An O atom (bonded to 3 Ga; 3.84 Å from the defect) at interstitial H (charge -1; as H on metal; nearest metals In at 1.7 Å, Zn at 2.5 Å, Ga at 2.7 Å, Ga at 2.7 Å and Ga at 3.6 Å) in non-crystalline InGaZnO4 formed by cooling at 3 kelvin per picosecond was studied in DFT (r2SCAN) (remark: such values missed their lab check; a learned potential made the glass; usually not the lowest form at this charge; includes a lasting rearrangement of the glass), where its ¹⁷O quadrupole coupling constant (C_Q) equals 3.46 MHz and its quadrupolar asymmetry equals 0.60.